CoSi2 [Fm-3m], interstitial platinum diffusion by r2SCAN meta-GGA => Bader charge on Pt in the most stable configuration -2.32 e, m_Pt, lowest-energy state 0.0 Bohr magnetons, relaxation volume Ω_rel of the lowest-energy state 11.8 Å³, minimum Pt-Si distance in the ground state 2.47 Å, minimum Pt-Co distance in the ground state 2.64 Å
WSi2 [I4/mmm], Pt migration by the vacancy mechanism, on W's site, paired with a vacancy of W by r2SCAN meta-GGA => Bader charge on Pt in the most stable configuration -1.28 e, m_Pt, lowest-energy state 0.0 Bohr magnetons, relaxation volume Ω_rel of the lowest-energy state -0.2 Å³, minimum Pt-Si distance in the ground state 2.50 Å, minimum Pt-W distance in the ground state 3.07 Å
pristine Pt(111), surface Pt atom (bonded to 9 Pt, and to O of the adsorbate; 0.1 Å above the adsorbate-free surface's top heavy atom; one of 5 alike) beside the adsorbed product of the step RuO4 → RuO3* + O*, surface coverage 0.94 nm⁻² by r2SCAN on r2SCAN+rVV10 geometries (remark: the program warned about the relaxation's electronic state; the product may have lower forms) => atoms-in-molecules (AIM) charge on Pt in the ground state 0.21 e, Bader atomic charge q(Pt) in the core-hole final state, hole charge counted 0.21 e, range (max − min) of Pt 4f7/2 shifts over like atoms in the initial-state approximation 0.19 eV
one Pt atom on free-standing monolayer 1H-MoS2 with O in place of both S atoms of one column, where it lands by r2SCAN+rVV10 => Bader effective charge of Pt, positive for electron loss 0.08 e, site-projected moment of Pt (Hirshfeld scheme) 0.00 Bohr magnetons, total magnetization 0 Bohr magnetons, nearest-neighbor Pt–S distance 2.19 Å, nearest-neighbor Pt–Mo distance 2.78 Å
ZrN [Fm-3m], platinum-on-zirconium substitution (PtZr) by r2SCAN meta-GGA => QTAIM atomic charge q(Pt) -0.14 e, atomic magnetic moment of platinum 0.0 Bohr magnetons, defect relaxation volume 5.0 Å³, shortest Pt-N interatomic distance 2.07 Å, shortest Pt-Zr interatomic distance 2.59 Å
Ru [Fm-3m], Pt on Ru's site at the intrinsic stacking fault on (111) by r2SCAN (VASP) => Bader charge on Pt at the site closest to the fault plane -0.5 e, closest platinum–ruthenium contact at the position nearest the plane of the fault 2.663 Å, off-site shift Δr(Pt) at the site closest to the fault 0.03 Å, Bader charge on Pt in the bulk-like region far from the fault -0.5 e, minimum Pt–Ru distance far from the fault plane 2.711 Å, distance of the Pt atom from its ideal site in the bulk-like region far from the fault 0.00 Å
one Pt adatom on freestanding monolayer h-BN with a single V_B, in-plane lattice expanded by 6% biaxially, adatom at its binding site by r2SCAN+rVV10 => Bader effective charge of Pt, positive for electron loss 0.80 e, site-projected moment of Pt (Hirshfeld scheme) 0.56 Bohr magnetons, total magnetization 1 Bohr magnetons, nearest-neighbor Pt–N distance 1.93 Å
Pt adatom on free-standing 1H-MoTe2 monolayer with a Mo monovacancy, adatom at its binding site by r2SCAN+rVV10 => Bader effective charge of Pt, positive for electron loss -0.55 e, site-projected moment of Pt (Hirshfeld scheme) 0.00 Bohr magnetons, total magnetization 0 Bohr magnetons, nearest-neighbor Pt–Te distance 2.66 Å
TiN [Fm-3m], interstitial platinum diffusion by r2SCAN meta-GGA => Bader charge on Pt in the most stable configuration -1.30 e, m_Pt, lowest-energy state 0.0 Bohr magnetons, relaxation volume Ω_rel of the lowest-energy state 27.3 Å³, minimum Pt-Ti distance in the ground state 2.34 Å, minimum Pt-N distance in the ground state 2.94 Å
one Pt atom on free-standing monolayer 1T-PtSe2 with one Pt vacancy, where the adatom comes to rest after approaching the upper face by r2SCAN+rVV10 => Bader effective charge of Pt, positive for electron loss -0.08 e, site-projected moment of Pt (Hirshfeld scheme) 0.00 Bohr magnetons, total magnetization 0 Bohr magnetons, nearest-neighbor Pt–Se distance 2.33 Å
RuAl [Pm-3m], platinum replacing aluminum at the fault corresponding to the peak of the [001](110) GSFE curve by r2SCAN meta-GGA (remark: this method probably overstates the magnetism) => Bader charge on Pt at the site closest to the fault plane -0.62 e, d_min(Pt–X) at the site nearest the fault plane, X = any neighboring atom 2.475 Å, Bader charge on Pt in the bulk-like region far from the fault -0.66 e, dNN(Pt) far from the fault 2.611 Å
TiSi2 [Fddd], platinum-on-silicon substitution (PtSi) by r2SCAN meta-GGA => QTAIM atomic charge q(Pt) -1.43 e, atomic magnetic moment of platinum 0.0 Bohr magnetons, defect relaxation volume 5.9 Å³, shortest Pt-Si interatomic distance 2.53 Å, shortest Pt-Ti interatomic distance 2.64 Å